First-principles data

| Compound | System | Theory | Remark | Result |
|---|---|---|---|---|
| coherent epitaxial Al film on Rh(100) | - | rev-vdW-DF2 | the same calculation in r2SCAN+rVV10 missed its lab check on wetting | energy per atom to add monolayer 1 from the unstrained bulk metal (negative if it wets) -1.38 eV; energy per atom to add monolayer 2 from the unstrained bulk metal -0.16 eV; energy per atom to add monolayer 3 from the unstrained bulk metal 0.01 eV; change in surface energy from the first monolayer, against the bulk metal -3.03 J/m²; binding energy per atom of the first monolayer against free atoms (positive if bound) 4.72 eV; energy per atom to bury the first monolayer under the substrate's top layer -0.41 eV |
| α-quartz SiO2(0001) with 9.7 geminal silanols per nm² | etch step (*O)2Si(OH)2 + FNO(g) → (*O)2SiF(OH) + OH(NO)(g) (FNO replacing OH), 1.44 nm² cell | RPBE//r2SCAN+rVV10 | not checked against measurements | adsorption energy before reaction (negative if bound) 0.09 eV; reaction energy (from the separated reactants to the separated products) -0.28 eV; reaction energy (from the separated reactants to the separated products, at the best site found) -0.33 eV; reaction energy (from the separated reactants to the adsorbed products, before desorption) -0.24 eV; desorption energy of the gaseous product -0.04 eV |
| inward diffusion of H at the Al-terminated γ-TiAl(110) surface | indices of the four-atom cell, 1.5 H atoms/nm², from its most stable site up to 2.15 Å deep to that 2.15 to 4.3 Å deep, no tunneling | r2SCAN+rVV10 + harmonic transition-state theory on rescaled rev-vdW-DF2 geometries and vibrations | not checked against measurements; the slab may have a lower magnetic state | log10 of the rate constant in s⁻¹ (200 °C) 6.9; log10 of the rate constant in s⁻¹ (300 °C) 7.9; log10 of the rate constant in s⁻¹ (400 °C) 8.6 |
| bixbyite In$_{2}$O$_{3}$ | interstitial nitrogen atom | r2SCAN | the spin is unsure; a lower state may be missing | unpaired electrons (charge +3) 0.0; unpaired electrons (charge +2) 1; unpaired electrons (charge +1) 2; unpaired electrons (charge 0) 1; local moment on the N atom (charge +2, in its PAW sphere) 0.50 μB; local moment on the N atom (charge +1, in its PAW sphere) 0.78 μB |